First-principles data

silicon, point defect Cd_Si, charge +1, spin 3/2, about Td symmetry, nucleus: Si with 4 Si at 2.33 to 2.36 Å, 3.89 Å from the atom with the most spin, mean of 12 alike
functional: r2SCAN on HSE06 geometries
atomic spin population (Voronoi partitioning): 0.031 electrons

4H-silicon carbide, point defect Wᵢ, 4H polytype, charge +3, spin 1/2, about Cs symmetry, nucleus: C with 4 Si at 1.89 to 2.04 Å and 1 W at 2.17 Å, 2.17 Å from the atom with the most spin, mean of 2 alike
functional: r2SCAN on HSE06 geometries
atomic spin population (Voronoi partitioning): 0.058 electrons